According to HSE06-D3(BJ)//r2SCAN+rVV10, the reaction Zr* + 4 F* + 2 CF3COOH(g) → Zr vacancy + ZrF2(CF3COO)2(g) + 2 HF(g) at a top Zr atom (originally bonded to 6 F) on (100) crystal plane of beta-phase ZrF4, as a surface (1.54 nm² slab cell) (remark: r2SCAN+rVV10 missed its lab check on which materials etch) has an overall reaction energy per atom removed of 3.59 eV.